First-principles data

Calculations on the (111) surface plane of Hf₂ReCu (Fm-3m) with r2SCAN meta-GGA yield a surface energy of 2.14 J/m².
Calculations on the (001) surface plane of UAl₂Ge (P4/mmm) with r2SCAN meta-GGA yield a surface energy of 1.17 J/m².
Calculations on the (210) surface plane of BiCuS (Pnma) with r2SCAN meta-GGA yield a surface energy of 0.26 J/m².
Calculations on the (112) surface plane of Ca₂In (Pnma) with r2SCAN meta-GGA yield a surface energy of 0.70 J/m².
Calculations on the (100) surface plane of Hf₃Si (P4₂/n) with r²SCAN+rVV10 yield a surface energy of 2.36 J/m².
Calculations on the (21-2) surface of Mn6Fe7 (P-1) with r2SCAN meta-GGA yield a surface energy of 2.09 J/m².
With r2SCAN meta-GGA, we obtain for the (10-1) surface plane of Mg₈Hg₃BeSe₁₂ (P1) a surface energy of 0.39 J/m².
With r²SCAN+rVV10, we obtain for the (100) surface plane of SmRhBi (Pnma) a surface energy of 1.29 J/m².
Calculations on the (110) surface plane of Sc₄C₅ (Pbam) with r²SCAN+rVV10 yield a surface energy of 1.63 J/m².
Calculations on the (11-21) surface plane of ZrCo₃B₂ (P6/mmm) with r2SCAN meta-GGA yield a surface energy of 2.73 J/m².
Calculations on the (331) surface of Mo4Ni2N (Fd-3m) (no spin) with r2SCAN meta-GGA yield a surface energy of 2.85 J/m².
Calculations on the (130) surface of MoSiB (Cmcm) with r2SCAN meta-GGA yield a surface energy of 1.12 J/m².
With r2SCAN meta-GGA, we obtain for the (010) surface plane of MoPt₂Si₃ (Pmc2₁) a surface energy of 2.02 J/m².
Calculations on the (110) surface plane of ordered AlSb₀.₅As₀.₅ (I-42d) with r²SCAN+rVV10 yield a surface energy of 0.84 J/m².
Calculations on the (110) surface plane of In₂TeS₂ (I4₁md) with r²SCAN+rVV10 yield a surface energy of 0.49 J/m².
With r2SCAN meta-GGA, we obtain for the (11-20) surface plane of RaSr₇Al₁₂O₂₄Se₂ (R3m) a surface energy of 1.20 J/m².
With r2SCAN meta-GGA, we obtain for the (110) surface plane of Na₂NiO₃ (C2/m) (spin polarization neglected) a surface energy of 1.09 J/m².
Calculations on the (130) surface plane of Hf₃AlC (Cmcm) with r2SCAN meta-GGA yield a surface energy of 2.06 J/m².
Calculations on the (121) surface plane of TaSi (Immm) with r2SCAN meta-GGA yield a surface energy of 2.29 J/m².
Calculations on the (110) surface of Mn5Ga (C2/m) with r2SCAN meta-GGA (remark: perhaps lowered by a distortion) yield a surface energy of 1.56 J/m².
Calculations on the (100) surface plane of MnFeGa₂ (I4/mmm) with r2SCAN meta-GGA yield a surface energy of 1.45 J/m².
Calculations on the (11-23) surface of Co3Os4 (R-3m) with r2SCAN meta-GGA (remark: perhaps lowered by a distortion) yield a surface energy of 2.58 J/m².
With r²SCAN+rVV10, we obtain for the (100) surface plane of V₅Ge₃ (I4/mcm) a surface energy of 2.36 J/m².
With r2SCAN meta-GGA, we obtain for the (111) surface plane of TiGeSi (Cmcm) a surface energy of 1.27 J/m².